First-principles data

We ran r²SCAN+rVV10 on the P21/c phase of Hf0.5Zr0.5O2 (epitaxially strained to the (011) plane of the polar phase at -1% biaxial strain, in its own lowest-energy orientation, single Hf16Zr16O64 SQS) and found that its unit-cell volume per cation site is 35.68 Å3 and its σ_∥ (mean in-plane stress, tensile positive) is 7.5 GPa. We ran r²SCAN+rVV10 on monoclinic (P21/c) HfO2 with Ba on 3.12% of the cation sites and compensating vacancies on 1.56% of the O sites (clamped to the polar phase's (001) plane at -2% biaxial strain, in its own lowest orientation, one quasi-random Hf31BaO63 cell) and found that its unit-cell volume per cation site is 33.47 Å3 and its σ_∥ (mean in-plane stress, tensile positive) is -9.5 GPa. When polar orthorhombic (Pca21) HfO2 with La on 3.12% of the cation sites, Sc on 3.12% of the cation sites and compensating vacancies on 1.56% of the O sites (stress-free, one quasi-random Hf30LaScO63 cell, uniform polarization reversal with the polar and spacer layers swapping roles) is calculated with r²SCAN+rVV10 (remark: another path to the same state is lower), the V_TS per cation is 35.45 Å3 and the calculated E_g (at the transition state) is 4.07 eV. When polar orthorhombic (Pca21) ZrO2 with Y on 6.25% of the cation sites, Ce on 3.12% of the cation sites and compensating vacancies on 1.56% of the O sites (stress-free, one quasi-random Zr29Y2CeO63 cell) is calculated with r²SCAN+rVV10, the unit-cell volume per cation site is 34.44 Å3 and the mean polar shift of the anions from ideal fluorite positions is 0.259 angstrom. We ran r²SCAN+rVV10 on zinc- and hafnium-codoped wurtzite AlN, with 8.33% and 8.33% of cation sites occupied, respectively ((0001) thin film under +3% biaxial strain, one quasirandom Al40Zn4Hf4N48 supercell) and found that its unit-cell volume per cation site is 22.44 Å3, its c/a axial ratio is 1.501, its average internal parameter u is 0.3961 and its σ_∥ (mean in-plane stress, tensile positive) is 11.2 GPa. When non-polar orthorhombic (Pbcn) HfO2 with V on 12.5% of the cation sites and N on 6.25% of the anion sites (stress-free, one quasi-random Hf28V4O60N4 cell) is calculated with r²SCAN+rVV10, the unit-cell volume per cation site is 35.53 Å3. When polar orthorhombic (Pca21) Hf0.5Zr0.5O2 with Ca on 3.12% of the cation sites and compensating vacancies on 1.56% of the O sites (ε = -1% (biaxial), (001) film, Zr16Hf15CaO63 SQS supercell, uniform P reversal, spacer and polar layers trading places) is calculated with r²SCAN+rVV10, the V_TS per cation is 33.23 Å3 and the calculated E_g (at the transition state) is 4.30 eV. When tetragonal Hf0.25Zr0.75O2 in P42/nmc with non-compensating O vacancies at 3.12% of the O sites (σ = 0, single SQS configuration, Zr24Hf8O62) is calculated with r²SCAN+rVV10, the unit-cell volume per cation site is 33.29 Å3.